At the SevenNet-0 (machine-learned potential) level, Sn5SSe4 (C2/m) shows a B_0 of 49 GPa. At the DFT-PBEsol level, Mg2PbH6 (P-31m) shows a B_0 of 42 GPa. According to DFT-PBEsol, cubic W₂HfTa (Fm3̄m) has a B_0 of 227 GPa. According to DFT (r2SCAN), trigonal ordered Hf₁.₅Zr₀.₅OTe (P3m1) (at the lattice parameters of Hf₃ZrC₂Te₂) has a B_0 of 123 GPa. According to EAM (force field), monoclinic Pt₄Pd₃Co₂ (C2/m) has a B_0 of 264 GPa. At the DFT-PBEsol level, orthorhombic PtMoSi (Cmmm) shows a B_0 of 236 GPa. According to MACE-MPA-0 (machine-learned potential), orthorhombic NiPdPtFe (Pmm2) has a B_0 of 202 GPa. According to r²SCAN+rVV10, trigonal FeGe₂C₆P₆ (P3̄1m) has a B_0 of 32 GPa. At the DFT-PBEsol level, In4GaN4As (I-4m2) shows a B_0 of 116 GPa. According to PET-OMAD-S (machine-learned potential), tetragonal Al₂Li₅Ca₂ (P4/mmm) has a B_0 of 23 GPa. At the SevenNet-0 (machine-learned potential) level, tetragonal Al₂PdFe (P4/mmm) shows a B_0 of 156 GPa. At the hybrid DFT (HSE06) level, tetragonal SnNiCo₂ (P4/mmm) (remark: doubtful: it relaxed to a cell whose proportions differ from the given one's by over 8%) shows a B_0 of 137 GPa.